Simulation summary

formula & space group & method & volume [Å³ per atom] \\
\hline
Ca2Cu4SeO3 & Cm & r²SCAN & 14.0 \\